DFT results

Task: estimate the PBE result for cubic Al₄Ir₃Rh (Im3̄m, cubic).
Answer: excess enthalpy over a mechanical mixture of Pm3̄m IrAl and Pm3̄m RhAl -1.218 meV per atom